DFT results

crystal & symmetry & case & method & remark & energy of formation [eV] \\
\hline
MgCuP & F-43m & neutral phosphorus vacancy (VP), 24-atom cell, from the pure elements & HSE06 & doubtful: it includes the strain energy of another functional's geometry & 2.26 \\
Rh5Ge7 & I4mm & neutral Ge vacancy (site 3 of 3), 36-atom cell, Ge-rich & optB88-vdW & doubtful: it includes the strain energy of another functional's geometry & 1.34 \\
ZrRuFeSn & F-43m & neutral tin vacancy (VSn), 32-atom cell, from the pure elements & r2SCAN & doubtful: the cells may be in different spin or electronic states, so their differences needn't come from the stated change & 5.36 \\
CdHg$_3$Te$_4$ & P-4m2 & neutral tellurium vacancy (VTe) (next to 2 Cd and 2 Hg), 32-atom cell, from the pure elements & PET-MAD-S 1.6 (machine-learned potential) & - & 2.34 \\
Ru7IrSi8 & Fmmm & neutral Ru vacancy (site 2 of 3), 32-atom cell, from the pure elements & r2SCAN+SOC & doubtful: it includes the strain energy of another functional's geometry & 1.55 \\
Ag$_{14}$SnGe & Amm2 & neutral silver vacancy (VAg) (site 5 of 7), 32-atom cell, from the pure elements & r2SCAN & - & 0.93 \\
MgAg$_2$Cu & I-4m2 & neutral magnesium vacancy (VMg), 36-atom cell, from the pure elements & r2SCAN & - & 1.54 \\
RbScTe$_2$ & P6$_3$/mmc & neutral rubidium interstitial (Rb$_{i}$), 32-atom cell, from the pure elements & HSE06 & doubtful: it includes the strain energy of another functional's geometry & 1.94 \\
SnSiGe2 & Pmc21 & neutral Ge-on-Si antisite (site 2 of 2), 32-atom cell, from the pure elements & PBEsol & - & -0.12 \\
PtNi$_5$Al$_6$ & Cmmm & neutral carbon in an interstitial position (C$_{i}$), 36-atom cell, from the pure elements & HSE06 & doubtful: it includes the strain energy of another functional's geometry & 2.77 \\
Si$_2$GeSn & R3m & neutral germanium vacancy (VGe) (site 1 of 2), 32-atom cell, from the pure elements & PET-OMat-S (machine-learned potential) & - & 1.67 \\
CdHg$_2$Te$_3$ & Pmm2 & neutral mercury interstitial (Hg$_{i}$), 24-atom cell, from the pure elements & PBEsol & - & 1.21 \\
V5Ga2C3 & R-3m & neutral V-on-Ga antisite, 40-atom cell, from the pure elements & PBEsol & - & 1.28 \\
Ag$_3$BiSe$_4$ & Pmn2$_1$ & neutral selenium vacancy (VSe) (site 1 of 3), 32-atom cell, from the pure elements & PET-OMAD-S (machine-learned potential) & doubtful: the cells may differ in a second way, such as a distortion that only some of them made, so their differences needn't come from the stated change & 0.23 \\
Pb4SeTe3 & Pm & neutral Se-on-Te antisite (site 1 of 3), 32-atom cell, from the pure elements & revTPSS & doubtful: it includes the strain energy of another functional's geometry & -0.17 \\
Ge$_3$STe$_2$ & P1 & neutral tellurium vacancy (VTe) (site 2 of 4), 48-atom cell, from the pure elements & SevenNet-0 (machine-learned potential) & - & 0.77 \\